According to r2SCAN+rVV10, an O atom (in C6O5W; bonded to C, and to Al of the surface; O-C 1.28 Å, O-surface Al 1.90 Å) of reacted W(CO)6 (split into C6O5W (on Al and N) and O (on Al)) on AlN(10-10) (clean surface) (coverage 1.08 per nm²) (remark: other products may be lower) has a vertical distance above the highest heavy atom of the adsorbate-free surface of 1.5 Å.

At the r2SCAN+rVV10 level, an F atom (bonded to C; F-C 1.36 Å) of intact adsorbed hexafluorobutadiene on clean monoclinic ZrO2(-111) surface (coverage 0.75 per nm²) (remark: at best metastable, as a reacted form is lower) shows a vertical distance above the highest heavy atom of the adsorbate-free surface of 2.2 Å.